Computed values

PBEsol predicts that PbGeAs2 (P-4m2) (remark: doubtful: the cell is unstable against strain in DFT) has an elastic constant C11 of 50.18 GPa, an elastic constant C12 of 25.50 GPa, an elastic constant C13 of 46.95 GPa, an elastic constant C33 of 90.62 GPa and an elastic constant C44 of -35.01 GPa.